First-principles data

We ran HSE06 ΔSCF on r2SCAN+rVV10 geometries on a surface O atom (bonded to H and Ta, and to Ti of the adsorbate; donating an H bond to O; 1.1 Å below the adsorbate-free surface's top heavy atom) beside the adsorbed product of the step O-Ti(OiPr)3* + H2O → O-Ti(OH)(OiPr)2* + iPrOH (earlier: Ti(OiPr)4 binds at O-H and loses OiPr as iPrOH) on a-Ta₂O₅ functionalized with OH at 4.7 groups/nm² (at a coverage of 0.79/nm²) (remark: its lab check passed, but had no case like this; one small patch, and a learned potential made the glass; the surface is metastable, as it has a lower form; the product may have lower forms) and found that its BE(O 1s) relative to E_vac of the surface prior to adsorption (single-line experimental calibration) is 536.12 eV and its O 1s core-level shift with respect to the substrate line is 0.81 eV.
When Si_Ga near the SiO₂/GaN polar-face interfaces (d = 3.3 Å from interface 1 into GaN, (0001) Ga-face of GaN abutting SiO₂, NN: 4 N) is calculated with TASK (remark: one site in one model; the same calculation in HSE06 missed its lab check), the effective Hubbard correlation energy U of the defect at charge 0 is 0.99 eV.